Computed values

Q: What does HSE give for Sc3GaSe4Te2 (C2) (remark: doubtful: it includes the strain energy of another functional's geometry)?
A: The ΔE_mix vs. Immm Sc2Se2Te and Immm Ga2Se2Te is 43.05 meV per atom.